Simulation summary

We ran GGA-PBEsol on LiTaO3 (Cmcm) and found that its E − E(R3c) is 185.8 meV per atom.

We ran MACE-MPA-0 (machine-learned potential) on LiNbO3 (Cmcm) and found that its E − E(R3c) is 109.6 meV per atom.